Crystal; Space group; Case; Method; Result
SrLaMnSbO6; Pc; -; r2SCAN+U; formation energy -2.73 eV per atom
ScMoO4F; Pnma; -; HSE06; "computed least direct gap 5.31 eV; density 2.87 g/cm³; energy above competing phases -4 meV/atom"
GaSi2Sb; Pmn21; -; r2SCAN+rVV10; "density 4.30 g/cm³; cohesive energy 3.89 eV/atom; states at Fermi level 0.018 per eV per atom"
TaW2N5; I4mm; -; r2SCAN; volume 11.4 Å³ per atom
ZnZrN; I4/mmm; -; r2SCAN; magnetic moment 0.00 μB per atom
CuSnO3; Ibca; -; r2SCANh; formation energy -1.38 eV per atom
(0001) CsAu surface; P63/mmc; -; r2SCAN; surface energy 0.09 J/m²
V2FeAl; F-43m; j: 0.45, double counting: fixed, bands: r2scan, kelvin: 600; r2SCAN+DMFT at 600 K with J = 0.45 eV and a fixed double counting, paramagnetic; "paramagnet's gap by DMFT 0.0 eV; paramagnet's largest lasting local moment along one axis by DMFT 0.95 μB; largest instantaneous local moment along one axis by DMFT 1.98 μB"
Cd2Zn5Fe2S10; P21; -; r2SCAN+rVV10; magnetic moment 0.00 μB per atom
ZrCo2Ag; Fm-3m; -; r2SCAN; "largest atomic moment 1.66 μB; magnetisation 0.00 T; size of the spin polarisation at Fermi level 0.00 %; lead of parallel spins over the best other order -83 meV per magnetic atom"
BaGa2GeTe5; I4/mmm; -; r2SCAN; volume 33.0 Å³ per atom
ScTa3N6; C2; -; r2SCAN; formation energy -1.37 eV per atom